{"formula": "CuMg14AlO16", "sg": "Pmmm", "xc": "DFT (r2SCAN)", "root-mean-square displacement of Cu along one axis at 0 K [Å]": 0.048, "root-mean-square displacement of Mg along one axis at 0 K [Å]": 0.047, "root-mean-square displacement of Al along one axis at 0 K [Å]": 0.049, "root-mean-square displacement of O along one axis at 0 K [Å]": 0.051}
{"formula": "Be4Te3Se", "sg": "P-4m2", "xc": "DFT (r2SCAN)", "root-mean-square displacement of Be along one axis at 0 K [Å]": 0.069, "root-mean-square displacement of Te along one axis at 0 K [Å]": 0.036, "root-mean-square displacement of Se along one axis at 0 K [Å]": 0.040}
{"formula": "Li8SnO6 (octalithium stannate)", "sg": "R-3, #148", "xc": "DFT (r2SCAN)", "root-mean-square displacement of Li along one axis at 0 K [Å]": 0.081, "root-mean-square displacement of Sn along one axis at 0 K [Å]": 0.030, "root-mean-square displacement of O along one axis at 0 K [Å]": 0.056}
{"formula": "SrNi2Fe(PO4)3", "sg": "Imma, #74", "xc": "r²SCAN+U", "root-mean-square displacement of Sr along one axis at 0 K [Å]": 0.042, "root-mean-square displacement of Ni along one axis at 0 K [Å]": 0.040, "root-mean-square displacement of Fe along one axis at 0 K [Å]": 0.038, "root-mean-square displacement of P along one axis at 0 K [Å]": 0.038, "root-mean-square displacement of O along one axis at 0 K [Å]": 0.055}
{"formula": "Cu2CdO4", "sg": "I4_1/a, #88", "xc": "DFT (r2SCAN)", "root-mean-square displacement of Cu along one axis at 0 K [Å]": 0.036, "root-mean-square displacement of Cd along one axis at 0 K [Å]": 0.037, "root-mean-square displacement of O along one axis at 0 K [Å]": 0.054}
{"formula": "InAl2N3", "sg": "Cmc2_1, #36", "xc": "DFT (r2SCAN)", "root-mean-square displacement of In along one axis at 0 K [Å]": 0.033, "root-mean-square displacement of Al along one axis at 0 K [Å]": 0.042, "root-mean-square displacement of N along one axis at 0 K [Å]": 0.049}
{"formula": "BaSrGaGeN", "sg": "P21/m", "xc": "r²SCAN+rVV10", "root-mean-square displacement of Ba along one axis at 0 K [Å]": 0.039, "root-mean-square displacement of Sr along one axis at 0 K [Å]": 0.044, "root-mean-square displacement of Ga along one axis at 0 K [Å]": 0.043, "root-mean-square displacement of Ge along one axis at 0 K [Å]": 0.045, "root-mean-square displacement of N along one axis at 0 K [Å]": 0.066}
{"formula": "K2Na2CeO4", "sg": "C2/m", "xc": "DFT (r2SCAN)", "root-mean-square displacement of K along one axis at 0 K [Å]": 0.059, "root-mean-square displacement of Na along one axis at 0 K [Å]": 0.062, "root-mean-square displacement of Ce along one axis at 0 K [Å]": 0.033, "root-mean-square displacement of O along one axis at 0 K [Å]": 0.063}